DFT results

Q: What does BEEF-vdW give for Nb3 Se10 V1 [Pm, No. 6] (+1% equibiaxial strain in (001))?
A: The energy relative to the unstrained cell is 1.204 meV/atom and the mean in-plane stress, positive in tension is 0.711 GPa.

Task: estimate the LDA result for C8H18N2S4 [C2/m, No. 12].
Answer: calculated smallest direct gap 2.016 eV

Task: estimate the SevenNet-0 (machine-learned potential) result for Cu2 Ru3 Ti2 W1 [P4mm, No. 99] (remark: without LO-TO splitting).
Answer: top optical phonon 257 cm⁻¹

Task: estimate the r2SCAN result for C4 Cr1 Ti3 [Cmmm, No. 65].
Answer: density 5.154 g/cm³, mean distance to the nearest neighbour 2.124 Å, lattice constant a 6.034 Å, lattice constant b 8.525 Å, lattice constant c 3.052 Å and mean distance from the Cr site to its 6 nearest neighbours 2.116 Å

Task: estimate the HSE06 result for P4 Rb4 Ti1 Zr1 [I222, No. 23].
Answer: energy of formation -0.76 eV per atom

Q: What does LDA give for C8H9NOS [P-1, No. 2] (remark: doubtful)?
A: The mean electron mass is 3.47 electron masses.

Task: estimate the LDA result for carbon disulfide [Cmce, No. 64] (4 GPa).
Answer: lowest optical phonon at the zone centre (negative if imaginary) 79.03 cm⁻¹

Q: What does AM05 give for Ni1 Sc3 [Cmcm, No. 63]?
A: The density of states within about 0.2 eV of the Fermi level is 1.516 states/eV per atom.

Task: estimate the r2SCAN result for chalcopyrite lithium indium telluride.
Answer: density 4.687 g/cm³, mean distance to the nearest neighbour 2.779 Å, lattice constant a 6.492 Å, lattice constant c 12.67 Å and mean distance from the Li site to its 4 nearest neighbours 2.769 Å
Experiment gives it a density of 4.87 g/cm³ (tetragonal) and a = 6.398, c = 12.46 Å (chalcopyrite).

Task: estimate the HSE06 result for Ba1 O3 Zn2 [Immm, No. 71].
Answer: calculated band gap 3.18 eV

Task: estimate the PBEsol result for La3 S7 Ta1 [Cmcm, No. 63].
Answer: volume 22.8 Å³ per atom

Q: What does HSE06@PBE give for Cd4 S1 Se1 Te2 [Fmm2, No. 42]?
A: The calculated band gap is 1.26 eV.

Task: estimate the optB88-vdW result for Cu4 Pd1 Sr1 [P-6m2, No. 187].
Answer: density of states within about 0.2 eV of the Fermi level 0.298 states/eV per atom

Task: estimate the r2SCAN result for C2 Ca1 Co1 Cr1 [I-4m2, No. 119] (UUD spin structure).
Answer: density of states within about 0.4 eV of the Fermi level 0.437 states/eV per atom and spin polarisation near the Fermi level 0.12 %

Q: What does optB88-vdW give for VFe5S8 [Pm] (at 10 GPa)?
A: The density of states within about 0.4 eV of the Fermi level is 0.661 states/eV per atom.

Task: estimate the PBEsol result for Bi2 O6 Te1 [Cmce, No. 64] (-1% equibiaxial strain in (100)).
Answer: calculated band gap 1.35 eV